DFT results

When a neutral vacant Rh site (Va(Rh)) (next to 6 Ga, 6 Rh and 2 Sc) in monoclinic Ga5Rh6Sc (space group C2/m, no. 12) (cell size N_atoms = 36) is calculated with r2SCAN, the electronic density of states near the Fermi level (within about 0.4 eV) is 0.309 states/eV per atom.
We ran HSE06 on the (010) monoclinic Ga3PdSn surface (space group P2_1/m, no. 11) (d_slab = 7.8 Å) and found that its electronic density of states near the Fermi level (within about 0.2 eV) is 0.209 states/eV per atom.
We ran PBEsol+DMFT on tetragonal Au2Ti (space group I4/mmm, no. 139) and found that its long-time d-shell moment in the paramagnet (maximum over sites) is 0.421 Bohr magnetons and its highest instantaneous on-site magnetic moment of the d electrons is 1.687 Bohr magnetons.
We ran r2SCAN on a neutral B interstitial in SrNb5O8 (space group P4/m) (28-atom cell) and found that its largest displacement magnitude among host-lattice atoms is 0.093 Å.
We ran PET-OMat-S (machine-learned potential) on a Sb-for-Se substitution (Sb(Se)) in stannite-type CZGSe (1 out of 16) and found that its substitution energy is 1.26 eV.
We ran r2SCAN on a (110) surface slab of NiRh5 (film thickness ~8 Å, {100}-oriented with respect to the parent cubic axes, Pt in place of the outermost Ni) and found that its electronic density of states near the Fermi level (within about 0.2 eV) is 1.901 states/eV per atom.
When a neutral vacant W site (Va(W)) in monoclinic tungsten tetrachloride (space group C2/m, no. 12) (40-atom simulation cell, Cl-rich chemical potentials) is calculated with MS-B86bl (remark: doubtful: it includes the strain energy of another functional's geometry), the formation energy E_f is 0.60 eV.
We ran rev-vdW-DF2 on the (100) tetragonal Au2BiY2 surface (space group P4/mbm, no. 127) (d_slab = 3.9 Å) and found that its workfunction is 4.33 eV.
When Ti2VTa2C5 (space group Cm) is calculated with optB88-vdW, the electronic density of states near the Fermi level (within about 0.4 eV) is 0.348 states/eV per atom.
We ran r2SCAN+D3(BJ) on neutral Ti on the Sn site (Ti(Sn)) (site 2 of 3) in trigonal S2Se6Sn3Ti (space group P3m1, no. 156) (vs. pure elements, 36 atoms/cell) and found that its formation energy E_f is -2.05 eV.
We ran r2SCAN on neutral Ru on the Pd site (Ru(Pd)) in orthorhombic AlGaPdRu (space group Pmmm, no. 47) (cell size N_atoms = 32) and found that its average outward movement of the atoms coordinating the defect site is -0.057 Å and its largest displacement magnitude among host-lattice atoms is 0.060 Å.
We ran HISS on CoNi3Pt4 (space group P1) and found that its electronic density of states near the Fermi level (within about 0.4 eV) is 0.268 states/eV per atom, its spin polarisation near the Fermi level is -15.78 % and its largest atomic spin magnetic moment is 2.388 Bohr magnetons.
We ran LDA on a vanadium-for-Au substitution in purple plague (AuAl2) (space group Fm-3m, no. 225) (1 out of 8) (remark: doubtful: it includes the strain energy of another functional's geometry) and found that its substitution energy is 3.16 eV.
We ran PBEsol on the (010) monoclinic Au2Pd5Zn2 surface (space group C2/m, no. 12) (d_slab = 6.0 Å) and found that its workfunction is 5.04 eV.
When the (010) surface of Ge5S2Se2Te (space group Cm) (5.9 Å film) is calculated with rev-vdW-DF2, the CBM depth below vacuum is 4.01 eV.
When the (101) tetragonal Br4Cl2SeTl2 surface (space group I4/m, no. 87) (d_slab = 17.4 Å) is calculated with LDA (remark: doubtful: it includes the strain energy of another functional's geometry), the surface energy γ is 0.14 J m⁻².